compound & symmetry & case & method & remark & DOS within ~0.4 eV of E$_{F}$ [states/eV per atom] \\
\hline
Pb$_{11}$Bi & Pmm2, No. 25 & ε = +1.6% along [001], all other strain components zero & GGA-PBEsol & doubtful & 0.474 \\
TiPtSi$_{2}$ & Pmma, No. 51 & - & GGA-PBE & - & 0.546 \\